Calculated properties

compound; symmetry; system; method; remark; result
BiCsS2; R-3m, No. 166; -; GGA-PBEsol; -; "elastic stiffness constant C13 28.42 GPa; elastic stiffness constant C33 75.32 GPa; elastic stiffness constant C44 26.27 GPa; VRH Poisson's ratio 0.267; aggregate compressional wave velocity V_P 3.550 km/s; transverse wave speed c_T in a polycrystalline solid 2.002 km/s"
delafossite AgInO2; -; -1% uniaxial strain along [11-20]; PET-OMat-S+D3(BJ) (machine-learned potential); -; lowest q = 0 optical phonon frequency ν_opt (minus sign if imaginary) 77.05 cm⁻¹
Sn2Si3; Imm2; at 6 GPa; HSE; -; average DOS within approximately ±0.2 eV of the Fermi level 0.029 states/eV per atom
LiPd7; Fm-3m, No. 225; -; HISS+SOC; -; calculated VBM–CBM gap 0.00 eV
AsCa4ClSe2; I4/mmm, No. 139; -; r²SCAN; -; volume per atom 26.1 Å³ per atom
BiCsLi4RbSb; Pmm2, No. 25; at 8 GPa; vdW-DF2; without LO-TO splitting; highest phonon wavenumber at q = 0 (without LO–TO splitting) 446 cm⁻¹
Br2PtS; P2_1/m, No. 11; +1% biaxial strain in the (100) plane; HSE; -; calculated lowest direct band-gap energy E_dir 2.178 eV
AgAu2Mg2ZnZr2; P-4m2, No. 115; -; PET-MAD-S 1.6 (machine-learned potential); without LO-TO splitting; highest phonon wavenumber at q = 0 (without LO–TO splitting) 251 cm⁻¹